crystal	space group	system	theory	result
WMo3Se3Te5	P3m1	Bi substituting for Te (site 1 of 5), 1 in 15	LDA	calculated width of the largest electronic gap close to E_F 0.362 eV; calculated electronic gap between occupied and empty levels 0.000 eV
Na₂SO₄-V(010) surface	-	thickness t = 9.5 Å	LDA	mean nearest-neighbor separation 1.720 Å; distance between the top and bottom atomic planes of the slab 9.189 Å; minimum nearest-neighbour distance 1.470 Å